Calculated properties

Compound	Symmetry	Theory	Result
orthorhombic Au1 Rb1 Te1	Pmma	r2SCAN	electronic dielectric permittivity εel (r2SCAN meta-GGA) 5.77
RbTlRe2O8	I-4	r2SCAN+rVV10	density ρ 6.15 g/cm3; decomposition energy (negative if stable) 0 meV/atom; E_coh 5.35 eV per atom
tetragonal Cu4 Pt5 Sb1	P4/m	r2SCAN	density ρ 15.66 g/cm3; decomposition energy (negative if stable) 11 meV/atom; E_coh 4.86 eV per atom; total density of states (TDOS) at EF 0.37 per eV per atom
hexagonal Na1 P3 Rh6 Si1	P-6m2	r2SCAN	atomic volume 13.9 Å³/atom
TlGa3P4	P-43m	r2SCAN+rVV10	atomic volume 21.6 Å³/atom
cubic calcium zirconium oxide	Pm-3m	HSE06	calculated VBM–CBM gap 4.89 eV
monoclinic Ag1 F6 I2 P1	P2/m	r2SCAN	magnetic moment 0.00 Bohr magnetons per atom
cubic In1 Th1	Pm-3m	r2SCAN	maximum local moment m_max 0.32 Bohr magnetons; magnetization 0.13 T; magnitude of the spin polarization at the Fermi level 39 %; energy by which FM order is favored over the best competing order 23.4 meV per magnetic atom
MnPtF6	R-3	r2SCAN+U+rVV10	magnetic moment 0.00 Bohr magnetons per atom
BaCu2S2	I4/mmm	r2SCAN	density ρ 5.71 g/cm3; E_coh 4.26 eV per atom
hexagonal Al2 Ni3 U1	P6/mmm	r2SCAN	magnetic moment 0.00 Bohr magnetons per atom
monoclinic Fe1 K2 O3	C2/c	r2SCAN	magnetic moment 0.00 Bohr magnetons per atom